{"compound": "tetragonal B₅N₂P₂As", "space_group": "I-4m2", "system": "Al_B center (next to 2 N), on 1 of 25 sublattice sites", "method": "r2SCAN+D3(BJ)", "substitution energy E_sub [eV]": -0.27}
{"compound": "monoclinic Pt₄Ni₂GeSi₂", "space_group": "Pm", "system": "As_Si center (site 2 of 2), on 1 of 8 sublattice sites", "method": "DFT-LDA", "density of electronic states g(E) within roughly 0.4 eV on either side of the Fermi level [states/eV per atom]": 0.254}